DFT results

According to r²SCAN on HSE06 geometries, F on O's site next to interstitial F in monoclinic ZrO2 (P21/c) (charge -1, spin 1/2, on the O site with 3 Zr at a mean 2.09 Å, about C1 symmetry, nucleus: Zr with 7 O at 2.05 to 2.21 Å, 4.08 Å from the atom with the most spin) (remark: not checked against measurements) has a ⁹¹Zr quadrupole coupling constant CQ of -22.9 MHz.